Calculated properties

Calculations on neutral V_C (next to 3 Nb and 3 Ta) in Ti₂TaNbC₂ in No. 156 (48-atom cell) with HSE06 hybrid DFT yield a density of states within about 0.4 eV of the Fermi level of 0.514 states/eV per atom.

With WC, we obtain for SnPtS₂Te₂ (110) in No. 44 (10.8 Å film) a theoretical band gap of 0.2 eV.

With WC, we obtain for Au_Pd in PdCuAl₂ in No. 225 (1 in 8) (remark: doubtful: it includes the strain energy of another functional's geometry) a substitution energy of 1.2 eV.

With GGA-PBEsol, we obtain for Fe₆SiGe₂ in No. 189 a bulk modulus of 195 GPa.

With MACE-MPA-0 (machine-learned potential), we obtain for Ba₂Au₂SnAs in No. 187 (remark: without LO-TO splitting) a top optical phonon of 141 cm⁻¹.

With r2SCAN meta-GGA, we obtain for Sc_Ca (11-fold site) in Ca₃SiO in No. 74 (4.17% Sc) (remark: doubtful) a net spin moment of the cell of 0.111 μB and a largest spin moment on one atom of 0.061 μB.

Calculations on dicobalt boride (100) in No. 140 (7.4 Å film) with r2SCAN meta-GGA yield a density of states within about 0.2 eV of the Fermi level of 0.719 states/eV per atom, a spin polarisation near the Fermi level of -70.39 % and a largest spin moment on one atom of 1.749 μB.

Calculations on FeIr₂Ni₈ (001) in No. 12 (10.9 Å film) with r2SCAN meta-GGA yield a work function of 4.5 eV.

With HSE06 hybrid DFT, we obtain for Cd substituting for Zn in Sc4AgZn in P4/mmm (1 in 4) a density of states within about 0.4 eV of the Fermi level of 1.012 states/eV per atom.

With RS-DDH, we obtain for Rb₂PdHg₂Cl₈ in No. 12 a theoretical widest gap near the Fermi level of 5.061 eV and a theoretical gap between filled and empty levels of 5.061 eV.

With DFT-LDA, we obtain for NpPd₂Si₂ in No. 139 (remark: not the ground state) a density of states within about 0.2 eV of the Fermi level of 2.084 states/eV per atom, a spin polarisation near the Fermi level of 65.79 % and a largest spin moment on one atom of 3.338 μB.

Calculations on Cl substituting for Se (site 2 of 2) in Y8GaP3Se4 in R-3m (1 in 8) with r2SCAN meta-GGA yield a substitution energy of 0.8 eV.